DFT results

ErZrCo2 [Fm-3m] (-1.5% biaxial strain in the (110) plane) was studied in MACE-MPA-0 (machine-learned potential), where its strain energy per atom equals 4.019 meV per atom and its average in-plane normal stress (+ tensile, − compressive) equals -2.568 GPa.
La₄Ac₂O₈IBr [#139] was studied in HSE06 hybrid DFT, where its calculated direct gap Eg,dir equals 4.085 eV.
Within GFN1-xTB (tight binding), Si₂CN₄ [#41] (-3% biaxial strain parallel to (010)) is found to have an electron effective mass of 1.60 mₑ.
Within DFT (PBEsol), Zn₂PdCuTi₈ [#139] is found to have an elastic stiffness constant C33 of 154.8 GPa, an elastic stiffness constant C44 of 96.60 GPa, a Hill-averaged Poisson ratio of 0.323, a longitudinal sound speed in the polycrystalline material of 5.796 km/s, an aggregate shear-wave velocity VS of 2.965 km/s and an elastic Debye temperature θD of 396.8 K.
Hf₇Ca₂O₁₆ [#148] was studied in DD-r2SCANH, where its calculated direct gap Eg,dir equals 6.914 eV.
Within HSE06 hybrid DFT, Rb₃CsP₂Br₁₀ [#25] is found to have a unit cell dimension a of 7.954 Å, a b lattice parameter of 7.984 Å, a length of lattice vector c of 9.553 Å, a calculated density of 3.422 g/cm³, a mean nearest-neighbour (NN) spacing of 2.774 Å and a d_min(Rb–first shell) of 3.656 Å.
PdLi₂Br₆ [#148] was studied in PET-OMat-S+D3(BJ) (machine-learned potential), where its heat of formation equals -1.1 eV per atom.
Within DFT (PBEsol), Ga₂AuPdZr₂ [#164] (ordered, space group P-3m1, 38% unlike pairs) is found to have a calculated density of 9.914 g/cm³, a mean nearest-neighbour (NN) spacing of 2.667 Å, a unit cell dimension a of 4.406 Å and a length of lattice vector c of 24.92 Å.
Within PET-OMat-S (machine-learned potential), In₂Ni₂Sr [#12] (remark: without LO-TO splitting) is found to have a maximum zone-center phonon frequency (no LO-TO splitting) of 216 cm⁻¹.
Within DFT-LDA, InAg₄ [#166] is found to have an average volume per atom of 17 Å^3/atom.
Within DFT (PBEsol), PtN2 [Pa-3] (+1.6% biaxial strain in the (001) plane) is found to have a calculated direct gap Eg,dir of 1.469 eV.
Within r2SCAN meta-GGA, GaNiTlF₆ [#149] is found to have a magnetic moment of 0.2 μB per atom.
AlB₅N₆ [#156] (pressure: 3 GPa) was studied in DFT (PBEsol) (remark: without LO-TO splitting), where its maximum zone-center phonon frequency (no LO-TO splitting) equals 1255 cm⁻¹.
Within SevenNet-l3i5 (machine-learned potential), MgHf₄C₂As [#187] (ε_[0001] = +1.6%, uniaxial) is found to have an average volume per atom of 17 Å^3/atom.
Within HSEsol, NiZn₇Pt [#42] (lattice fixed to that of PtZn₇Ag) is found to have a DOS within ~0.2 eV of EF of 0.263 states/eV per atom.
Within r2SCAN+rVV10, PbSbF₅ [#9] is found to have a hole conductivity effective mass (directional harmonic mean) of 3.699 mₑ.
Within SevenNet-l3i5 (machine-learned potential), TiTe₃Se [#40] (lattice fixed to that of HfTe₃Se) is found to have a K0 of 12 GPa.
Within DFT (PBEsol), PbLi₂F₆ [#162] is found to have a heat of formation of -2.4 eV per atom.
Within EAM (force field), MgZrNi2 [P42/mmc] is found to have an aggregate shear-wave velocity VS of 2.499 km/s and an elastic Debye temperature θD of 329.0 K.
Within r2SCAN+D3(BJ), HNiS2 [Pmn21] is found to have a DOS within ~0.2 eV of EF of 0.217 states/eV per atom.
Within r2SCAN meta-GGA, CdMgCa₂Sr₂P₄ [#8] (ε_[100] = -1%, uniaxial) is found to have a hole conductivity effective mass (directional harmonic mean) of 0.467 mₑ, a strain energy per atom of 0.561 meV per atom and a uniaxial stress σ (positive in tension) of -0.696 GPa.
Within HISS, SmPtGe [Cmcm] is found to have a DOS within ~0.4 eV of EF of 0.501 states/eV per atom and a maximum atom-resolved spin moment of 5.102 μ_B.
CuHfF₆ [#147] was studied in DFT (PBEsol), where its calculated density equals 5.338 g/cm³, its mean nearest-neighbour (NN) spacing equals 1.914 Å, its unit cell dimension a equals 5.345 Å and its length of lattice vector c equals 13.43 Å.
LaLiTe₂ [#166] was studied in WC, where its heat of formation equals -1.3 eV per atom.